DFT results

RbYS2(10-14) [R-3m] covered by DyH2(111) [Fm-3m] | r2SCAN+rVV10 (remark: this method failed a lab check: work of separation) | work of separation: 0.57 J/m²
Ti8C5(01-12) [R-3m] covered by TaIr3(100) [Pm-3m] | r2SCAN+rVV10 | work of separation: 4.70 J/m² | shortest distance across: 2.07 Å | contact potential: 1.33 eV